Calculated properties

Within MACE-MPA-0 (machine-learned potential), BaPd₂Zn₂ (#69) is found to have a highest zone-centre vibration of the computed cell of 154.9 cm⁻¹.